Computed values

## trigonal Ti3TaSn2 (10-10) surface (No. 164), thickness t = 8.1 Å
DFT (r2SCAN) results
average distance from each atom to its closest neighbor: 2.747 Å
geometric slab thickness excluding atomic radii: 7.057 Å
shortest interatomic contact: 2.720 Å